O6PtSSr2 (space group I4/m, #87) by GGA-PBE -> electron effective mass 1.21 m_0
matlockite-type ClFSr (space group P4/nmm, #129), under uniaxial strain of +1.5% in the [100] direction by LDA -> electron effective mass 0.55 m_0
GaN2Y (space group P3m1, #156) by revPBE -> electron effective mass 0.13 m_0
Ba2ZrTiO6 (space group Fm-3m), at 2.5 GPa by LDA -> electron effective mass 0.59 m_0
Cs2NaAuCl6 (space group I4/mmm), -1.2% biaxial strain in the (110) plane by GGA-PBE -> electron effective mass 1.68 m_0
Al4AsP3 (space group Amm2, #38), +1% biaxial strain parallel to (001) by LDA (remark: doubtful) -> electron effective mass 0.30 m_0
ZnSnO2 (space group P4mm) by PBEsol+D3(BJ) -> electron effective mass 0.45 m_0
Mg3Cd3S5Se (space group P3m1) by GGA-PBE -> electron effective mass 0.20 m_0
AlInN2 (space group Pna21, #33), under uniaxial strain of +2% in the [010] direction by LDA -> electron effective mass 0.21 m_0
H4NaRb3 (space group C2, #5) by GGA-PBE -> electron effective mass 0.52 m_0
GaSc5N6 (space group P-6m2) by r²SCAN -> electron effective mass 0.56 m_0
NbO5Ta (space group Pmc21, #26), +3% biaxial strain in (010), no Poisson relaxation by RPBE (remark: doubtful) -> electron effective mass 1.04 m_0
tetragonal O2Zr, under uniaxial strain of -0.5% in the [001] direction by GGA-PBE -> electron effective mass 0.80 m_0
O8Sn7Zn (space group Cm, #8), +2% uniaxial deformation along [100], cell otherwise fixed by LDA (remark: doubtful: the k-points may have missed a band edge, or a crossing of bands) -> electron effective mass 0.48 m_0
S4SiTi (space group P2, #3) by LDA+U -> electron effective mass 1.12 m_0
thiogallate-type Al2CdS4, -1.2% biaxial strain parallel to (110) by PBEsol+D3 -> electron effective mass 0.27 m_0
Al2B2S7Sr (space group R32, #155) by r²SCAN -> electron effective mass 0.98 m_0
3R-MoS2 (space group R3m), +0.75% shear strain between [0001] and [11-20] by GLLB-SC (remark: doubtful: the result may have an error that comes from the set-up or the analysis) -> electron effective mass 0.62 m_0 [observed: MoS2 (P63/mmc): electron mass 0.85 m_e (approximate, electron-doped surface layer, density of order 1e13 cm-2, ARPES)]
Ba2O9PbSn3 (space group P4/mmm, #123), under uniaxial strain of +2% in the [100] direction by r²SCAN -> electron effective mass 0.23 m_0
spinel CdS4Y2, +3% biaxial strain in (001), no Poisson relaxation by r²SCAN -> electron effective mass 0.26 m_0
Ag2GePbTe4 (space group Ama2, #40), -2.4% biaxial strain parallel to (001) by r²SCAN -> electron effective mass 0.92 m_0
Mg2O6SiSn (space group R3, #146) by GGA-PBEsol -> electron effective mass 0.37 m_0
Ba3In2O6 (space group I4/mmm, #139), -0.8% biaxial strain parallel to (100) by LDA -> electron effective mass 0.30 m_0
GaInO3 (space group C2/m, #12) by r²SCAN -> electron effective mass 0.21 m_0